DFT results

According to DFT (LDA), Al₂Ga₃B₃P₈ (#16) has a calculated widest gap near the Fermi level of 0.726 eV and a calculated gap between filled and empty levels of 0.726 eV.
At the GW (G0W0 from HSE06) level, ZnHg₃S₄ (#215) shows a calculated widest gap near the Fermi level of 0.874 eV and a calculated gap between filled and empty levels of 0.874 eV.
At the r²SCANh level, Ag₄SiO₄ (#86) shows a calculated widest gap near the Fermi level of 1.672 eV and a calculated gap between filled and empty levels of 1.672 eV.
At the LDA+U level, Te substituting for Sn in 2H-SnS2 (P-3m1) (1 in 9) shows a calculated widest gap near the Fermi level of 0.997 eV and a calculated gap between filled and empty levels of 0.997 eV. In the lab, SnS2 (P-3m1) shows a band gap of 2.21 eV (single crystal, grown by chemical vapor transport).